DFT results

DFT (LDA) gives Ti2AlAg (P4/mmm) a density of states within about 0.2 eV of the Fermi level of 1.242 states/eV per atom and a mean Fermi velocity of 2.861 10⁵ m/s. DFT-r2SCAN predicts that rhombohedral ordered Ga1.5Al0.5NAs (R3m, #160) (at the lattice parameters of Ga3AlN2P2) has a density of states within about 0.2 eV of the Fermi level of 0.096 states/eV per atom. HISS gives rhombohedral titanium(I) fluoride (R-3m, #166) (P = 3 GPa) a density of states within about 0.2 eV of the Fermi level of 0.230 states/eV per atom and a mean Fermi velocity of 1.476 10⁵ m/s. DFT-r2SCAN gives tetragonal Ag1 Pt2 Sc1 (P4/mmm, #123) (remark: doubtful) a density of states within about 0.2 eV of the Fermi level of 0.298 states/eV per atom and a mean Fermi velocity of 4.368 10⁵ m/s. AM05 gives trigonal germanium ditelluride (P-3m1, #164) a density of states within about 0.2 eV of the Fermi level of 0.590 states/eV per atom. rMS-RPBEl predicts that tetragonal Ba2 O6 Ta1 Zr1 (P4/mmm, #123) has a density of states within about 0.2 eV of the Fermi level of 0.218 states/eV per atom. DFT-PBEsol predicts that orthorhombic Al1 Ga1 Pd1 Ru1 (Pmmm, #47) has a density of states within about 0.2 eV of the Fermi level of 0.295 states/eV per atom, a mean Fermi velocity of 5.599 10⁵ m/s, a shear modulus (Hill average) of 87.02 GPa, a Young's modulus (Hill average) of 228.1 GPa, a Drude plasma energy (mean over directions) of 4.894 eV and a resistivity times mean free path, ρλ (mean over directions) of 15.93 10⁻¹⁶ Ω m². DFT-PBEsol gives AgInSe2 (R3m) a density of states within about 0.2 eV of the Fermi level of 0.181 states/eV per atom, a mean Fermi velocity of 2.844 10⁵ m/s and an energy relative to the I-42d structure of 65.30 meV/atom.